First-principles data

1. Cr solute at the Σ19 (116)/[11̄0] symmetrical tilt grain boundary of bcc Mo, one solute atom per 0.61 nm²: RPBE (remark: the same calculation in r2SCAN missed its lab check) segregation energy from a substitutional site in bulk Mo (negative if bound) (most stable site) -0.86 eV
2. Cr at the Mo/β-Si₃N₄ coincidence phase boundary, (110) plane of Mo against (0001) plane of β-Si₃N₄, one solute atom per 1.05 nm², matched at 15:2 surface cells, rotated by 19.5°, Si3N4 strained by 3.6% and 1.5%: RPBE (remark: not checked against measurements; an idealized interface, with no sites tried inside the Si3N4) segregation energy from a substitutional site in bulk Mo (negative if bound) (most stable site) -0.38 eV